First-principles data

At the LDA level, rhombohedral Sb (space group R-3m) (pressurized to 2 GPa) shows a Drude plasma energy (mean over directions) of 2.996 eV, a Drude plasma energy (in the basal plane) of 3.400 eV, a Drude plasma energy (along c) of 1.951 eV, a resistivity times mean free path, ρλ (mean over directions) of 59.71 10⁻¹⁶ Ω m², a resistivity times mean free path, ρλ (in the basal plane) of 47.77 10⁻¹⁶ Ω m² and a resistivity times mean free path, ρλ (along c) of 119.4 10⁻¹⁶ Ω m².